Computed values

Q: What does LDA give for MoW₂Si₆ [Fmmm, #69] (+1.6% uniaxial strain along [010], other dimensions held) (remark: doubtful)?
A: The DOS near E_F (about ±0.2 eV) is 0.109 states/eV per atom.

Task: estimate the PBE result for HgPtMg₂ [P6₃/mmc, #194].
Answer: DOS near E_F (about ±0.2 eV) 0.451 states/eV per atom

Q: What does PBE give for Cu3Ti-type SnCu₃ (at 3 GPa) (remark: doubtful: the k-mesh, or the interpolation on it, may be too coarse)?
A: The DOS near E_F (about ±0.2 eV) is 0.280 states/eV per atom.

Task: estimate the PBEsol result for fcc Tl.
Answer: DOS near E_F (about ±0.2 eV) 0.525 states/eV per atom and mean Fermi speed 11.86 10⁵ m/s